Computed values

With r²SCAN, we obtain for orthorhombic In<sub>3</sub>AlPSb<sub>3</sub> (Amm2) a formation energy of -0.3 eV/atom.
Calculations on WNiP (P-62m) with PBEsol yield a formation energy of -0.5 eV/atom.
Calculations on InGaAl2Sb2As2 (Cm) with PET-OMat-S (machine-learned potential) yield a formation energy of -0.2 eV/atom.
Calculations on monoclinic Na<sub>3</sub>Ag<sub>2</sub>AuCl<sub>6</sub> (C2/m) with LDA (remark: doubtful: it includes the strain energy of another functional's geometry) yield a formation energy of -1.1 eV/atom.
Calculations on In4LiI5 (R-3m) with PBEsol yield a formation energy of -0.7 eV/atom.
With HSE06, we obtain for cubic WMnNiAl (F-43m) a formation energy of 0.3 eV/atom.
Calculations on triclinic Ba<sub>3</sub>SrN<sub>4</sub>Br<sub>2</sub> (P1) with rev-vdW-DF2 (remark: doubtful: it includes the strain energy of another functional's geometry) yield a formation energy of -1.3 eV/atom.
Calculations on monoclinic NaRbBi<sub>2</sub>Se<sub>4</sub> (C2) with PBEsol+D3(BJ) yield a formation energy of -0.6 eV/atom.
With r²SCAN+D3(BJ), we obtain for AuPS2 (Cm) a formation energy of -0.2 eV/atom.
Calculations on rhombohedral Ga<sub>4</sub>AlNSb<sub>4</sub> (R3m) with PBEsol yield a formation energy of 0.1 eV/atom.
Calculations on Lu4N2S2Se (C2/m) with PET-OMat-S (machine-learned potential) yield a formation energy of -1.9 eV/atom.
With PBEsol, we obtain for orthorhombic Mn<sub>5</sub>Pt (Cmmm) (remark: doubtful) a formation energy of -0.1 eV/atom.
With LDA, we obtain for In2PSb (P3m1) (remark: doubtful: it includes the strain energy of another functional's geometry) a formation energy of -0.1 eV/atom.
With LDA, we obtain for tetragonal BaZnIn<sub>3</sub> (I4mm) a formation energy of -0.4 eV/atom.
Calculations on Ag2HgSiSTe3 (Cm) with r²SCAN yield a formation energy of -0.2 eV/atom.
Calculations on orthorhombic PbSn<sub>3</sub>SeS<sub>3</sub> (Amm2) with PET-OMat-S (machine-learned potential) yield a formation energy of -0.5 eV/atom.
With PET-OMAD-S (machine-learned potential), we obtain for rhombohedral Pb<sub>4</sub>SSe<sub>2</sub>Te (R3m) a formation energy of -0.5 eV/atom.
With r²SCAN, we obtain for hexagonal YScCO (P6<sub>3</sub>mc) a formation energy of -2.1 eV/atom.
With LAK, we obtain for Sn4S2SeTe (P4mm) a formation energy of -0.3 eV/atom.
With MACE-MPA-0 (machine-learned potential), we obtain for tetragonal BaPtGe<sub>3</sub> (I4mm) a formation energy of -0.6 eV/atom.
With PET-OMat-S (machine-learned potential), we obtain for Ni2PtAg3Bi6 (R-3) a formation energy of 0.0 eV/atom.
Calculations on orthorhombic LaLu<sub>3</sub>O<sub>4</sub>F<sub>4</sub> (Imm2) with r²SCAN yield a formation energy of -3.8 eV/atom.
With PBEsol, we obtain for tetragonal ordered GaP<sub>0.75</sub>Sb<sub>0.25</sub> (I-42m) a formation energy of -0.3 eV/atom.
With MACE-MPA-0 (machine-learned potential), we obtain for tetragonal Ti<sub>8</sub>FeRuPd<sub>2</sub> (I4/mmm) a formation energy of -0.4 eV/atom.